crystal	symmetry	case	method	result
tetragonal CuCoBr₄	I4̄, #82	-	HSE06 with independent particles, at long wavelengths	long-wave birefringence by independent particles on HSE06's bands 0.153; long-wave refractive index by independent particles on HSE06's bands 1.96
tetragonal YTaGe	P4/nmm, #129	-	r2SCAN	magnetic moment 0.22 μB/atom
rhombohedral In₃Te₂Se₂	R3̄m, #166	-	r2SCAN+rVV10	magnetic moment 0.00 μB/atom
tetragonal MnNi₆Zn	P4/mmm, #123	-	r2SCAN	magnetic moment 0.84 μB/atom
orthorhombic Ca₂Pd₂Ge	Fdd2, #43	-	r2SCAN	resistivity at 300 K of a square wire 8 nm wide in r2SCAN, with any correction for spin-orbit coupling 84.1 μΩ cm; Drude lifetime of the electrons at 300 K in r2SCAN, with any correction for spin-orbit coupling 19.9 fs; phonon-limited resistivity at 77 K by Ziman's formula in r2SCAN, with any correction for spin-orbit coupling 14.35 μΩ cm; plasma energy in r2SCAN, with any correction for spin-orbit coupling 1.82 eV; rise of the phonon-limited resistivity with temperature at 300 K in r2SCAN, with any correction for spin-orbit coupling 0.349 % per K; ratio of the highest to the lowest resistivity by direction in r2SCAN, with any correction for spin-orbit coupling 5.05
CdAlBiTe	R3m	-	Boltzmann equation in r2SCAN+rVV10	share of the lattice thermal conductivity that is tunnelling between modes at 300 K by the Boltzmann equation in r2SCAN 1.00 %; ratio of the lattice thermal conductivity in r2SCAN with dispersion forces at 300 K in the best direction to that in the worst 1.13; lattice thermal conductivity in r2SCAN with dispersion forces at 300 K in the worst direction 5.76 W/(m K); mean width of the phonons, as a share of their frequency, in r2SCAN with dispersion forces at 300 K 1.1 %; mean lattice thermal conductivity at 300 K by the Boltzmann equation in r2SCAN 6.25 W/(m K)
Ca4Nb2O9	P-3c1	-	a calculation of effective masses (r2SCAN on HSE06's structure, without spin-orbit coupling)	density-of-states mass of the electrons 17.79 mₑ; density-of-states mass of the holes 17.21 mₑ; mean hole mass 33.30 mₑ; electrons' least distance to the next band, among the states near their edge 0.00 eV; electron mass in the lightest direction 6.89 mₑ; electron mass in the heaviest direction 10.22 mₑ
triclinic ScGe₃Te₆	P1̄, #2	temperature: 300	r2SCAN+rVV10	lattice thermal conductivity along c at 300 K by the Boltzmann equation in r2SCAN 0.52 W/(m K)